First-principles data

Within r2SCAN meta-GGA, boron-doped SiGe (F-43m) with a dopant concentration of 7.3×10²⁰ atoms/cm³ (3.12% of the silicon replaced) (ordered alloy, neutral dopants in a periodic supercell, undoped r2SCAN lattice parameters, -43m site symmetry) (remark: not checked against measurements) is found to have a mean nearest-neighbor distance of B of 2.152 Å, a displacement of B from the lattice site of 0.00 Å and a mean nearest-neighbor distance of the replaced atom in the undoped host of 2.402 Å.
P63mc 4H-SiC with 6.25% B occupancy of the Si sublattice (3.0×10²¹ cm⁻³) (periodic array of neutral dopants, site beside 4 C (hexagonal), at the undoped r2SCAN lattice, site symmetry 3m) was studied in r2SCAN meta-GGA (remark: not checked against measurements; another form is close in energy, and other methods may prefer it), where its mean nearest-neighbor distance of B equals 1.784 Å, its shortest nearest-neighbor distance of B equals 1.735 Å, its longest nearest-neighbor distance of B equals 1.800 Å, its displacement of B from the lattice site equals 0.03 Å, its mean nearest-neighbor distance of the replaced atom in the undoped host equals 1.888 Å and its mean linear lattice strain if the cell were freed equals -0.617 %.